Simulation summary

crystal & symmetry & system & method & result \\
\hline
Sr$_{4}$O(SeO$_{3}$)Se$_{2}$ & No. 6 & - & r2SCAN & elastic constant (C46) 1.0 GPa \\
Ba$_{2}$NiPuO$_{6}$ & No. 225 & - & r²SCAN+U & field gradient Vzz (Ba) 0.97 ×10²¹ V/m²; field gradient's asymmetry (Ba) 0.00; quadrupole coupling size (Ba) 5.53 MHz; highest NQR line (Ba) 2.77 MHz; field gradient Vzz (Ni) 0.20 ×10²¹ V/m²; field gradient's asymmetry (Ni) 0.00 \\
La$_{2}$Pd$_{4}$GaSi$_{3}$ & No. 115 & - & r2SCAN & mean Bader charge (La) 1.60 e; mean Bader charge (Pd) -0.95 e; mean Bader charge (Ga) 0.25 e; mean Bader charge (Si) 0.11 e \\
KLiBe$_{2}$F$_{6}$ & No. 15 & - & r2SCAN & volume 11.1 Å³ per atom \\
V$_{2}$Co$_{2}$Pt & No. 127 & - & r2SCAN & interband ε2 (3 eV) 34; interband ε2 (5 eV) 7.7 \\
CoSn4Bi & C2/c & 119Sn Mössbauer spectrum & r2SCAN & mean isomer shift against CaSnO3 or SnO2 2.59 mm/s \\
LaRu$_{2}$GeN & No. 63 & - & r2SCAN & field gradient Vzz (La) 4.16 ×10²¹ V/m²; field gradient's asymmetry (La) 0.38; quadrupole coupling size (La) 20.7 MHz; highest NQR line (La) 4.37 MHz; field gradient Vzz (Ru) 5.95 ×10²¹ V/m²; field gradient's asymmetry (Ru) 0.90 \\
SrMoNiP$_{2}$ & No. 119 & - & r2SCAN & mean Bader charge (Sr) 1.45 e; mean Bader charge (Mo) 0.70 e; mean Bader charge (Ni) 0.01 e; mean Bader charge (P) -1.07 e \\